According to LDA on r2SCAN+rVV10 geometries, La in place of Hf paired with a vacancy of O at the head-to-tail 90° domain wall on (011) in polar orthorhombic (Pca21) HfO2 (a twin that exchanges b and c, by the operation (a,c,b), charge +1, defect at (0, 0, 0) and (0.25, -0.25, -0.25) of the non-polar parent's cell, 3-fold O site, one defect per 74 Å² of wall) (remark: not checked against measurements; the periodic cell distorts the wall's potential step; the wall slides freely from some places; uncorrected for its images' field, which can attract the wall) has an E_bind (defect–wall, positive when attractive) of 0.696 eV. At the DFT (r2SCAN) level, vacant O site near the boundary between non-crystalline HfO2 and non-crystalline InGaZn4O7 (5.5 Å deep in the a-InGaZn4O7 layer measured from interface 1, bonded to 1 In and 3 Zn) (remark: one site in one model; a metastable level in HSE06; the glass itself may hold the carrier; not converged with the cell's size; the same calculation in HSE06 missed its lab check) shows a +1/0 trap level above the valence band edge of amorphous InGaZn4O7 of 1.22 eV. At the HSE06 on r2SCAN+rVV10 geometries level, an M-phase (P21/c) ZrO2 (111) film with 2 layers of metal ions and vacuum on both sides (49 Å² surface cell, 4 H2O added to each of the top and bottom faces) (remark: this method missed its lab check; sensitive to the arrangement of H; the k-mesh can miss a band edge) shows an ionisation energy I from bulk E_v (mean of top and bottom faces) of 7.17 eV. At the RPBE level, Mn at the coincidence interface of Cu(111) with Ti(0001) (one solute atom per 0.66 nm², matched at 4:3 surface cells, rotated by 30°, Ti strained by -0.6% and -0.6%) (remark: the same calculation in r2SCAN missed its lab check; an idealized interface, with no sites tried inside the Ti; the conductor would break within itself first) shows a Rice-Wang embrittlement energy per solute atom, signed negative for embrittlers and positive for cohesion enhancers, solute ending up on the Cu fracture surface of 0.10 eV. According to transition-state theory on ωB97M-V//r2SCAN+rVV10, the reaction Hf(NMe2)4 → HfC8H24N4(H)* (in which the surface's O-H bond parts, with what it took from the surface in brackets; Hf(NMe2)4 = tetrakis(dimethylamido)hafnium) at a full inhibitor layer of trimethoxy(phenyl)silane (bound by SiPh(OMe)3 + H* → SiC8H11O2* + CH4O; 2.5 per nm²), less one molecule per cell, on amorphous HfO2 with 6.7×10¹⁴ OH/cm² (supercell area 1.19 nm², p_gas = 10 Pa) (remark: not checked against measurements; a product has no bond to the surface, and might desorb; one patch of a glass that a learned potential made; the product can fall back, so it assumes a further step that takes 1 s; the reference layer relaxed to a lower form; with estimated vibrations) has a common logarithm of the net per-site reaction rate in s⁻¹ at 150 °C, competition from other reactions ignored of -15.5, a common logarithm of the net per-site reaction rate in s⁻¹ at 250 °C, competition from other reactions ignored of -16.5 and a common logarithm of the net per-site reaction rate in s⁻¹ at 350 °C, competition from other reactions ignored of -17.2. At the optB88-vdW//r2SCAN+rVV10 level, the reaction [C6H6N]* + TiCl4 → Cl* + [C6H6N]TiCl3 at a full inhibitor layer of aniline (bound by aniline + OH* → C6H6N* + H2O; 2.7 per nm²), less one molecule per cell, on amorphous TiO2 with 4.1×10¹⁴ OH/cm² (in-plane cell area 1.46 nm²) (remark: not checked against measurements; one patch of a glass that a learned potential made) shows an overall reaction energy, separated reactants to separated products of 0.05 eV. According to r2SCAN-D4//ωB97X-D3(BJ), the polar dissociation of an isolated POCl2 molecule to PCl2⁺ and O⁻ by electron impact (remark: not checked against measurements) has a thermochemical onset at 0 K of 12.21 eV. According to HSE06+rVV10 on r2SCAN+rVV10 geometries, Cs (single atom) / free-standing pristine 1L 1T-TiS2 (remark: the same calculation in r2SCAN+rVV10 missed its lab check) has an E_sheet + E_free atom − E_sheet+atom at the most stable site of 3.40 eV and an E_TS (through-sheet penetration, free atom = 0) of 4.51 eV. According to r2SCAN+rVV10, layered hexagonal (held flat) AlN with Ca on 16.7% of the cation sites and Hf on 16.7% of the cation sites (stress-free, one quasi-random Al32Ca8Hf8N48 cell) has an Al effective coordination number of 4.3, a d_mean(Al), bond length of 1.973 Å, a Ca effective coordination number of 4.8, a d_mean(Ca), bond length of 2.262 Å, a Hf effective coordination number of 4.7 and a d_mean(Hf), bond length of 2.097 Å. According to hybrid DFT (HSE06), an O vacancy with added N near the interface of orthorhombic Hf0.5Zr0.5O2(100) on amorphous SiO2 (0.7 Å into the orthorhombic Hf0.5Zr0.5O2 from interface 1) (remark: one site in one model) has a net spin moment of the cell at charge +2 of 1 μB, a nearest-neighbour distance of the N atom (N–O), q = +2 of 1.341 Å, a Q(N) from IAO analysis, charge state +2 of -0.31 e and a Hirshfeld spin on the main spin-bearing atom, N, q = +2 of 0.56 μB. According to r2SCAN-D4//ωB97X-D3(BJ), gaseous MnMe(CO)3 (name: tricarbonyl(methyl)manganese) (remark: not checked against measurements; the double hybrid and the other functionals disagree; a ground state's spin is unsure) has a vertical electron affinity EA_v of 1.51 eV and an electron affinity E(optimized neutral) − E(optimized anion) of 1.96 eV. At the HSE06 on r2SCAN geometries level, an intrinsic stacking fault (ISF) on the (111) plane of random zincblende Ga0.833In0.167As (solute atoms not allowed to segregate) (remark: the same calculation in r2SCAN missed its lab check) shows a SFE of 39.6 mJ/m².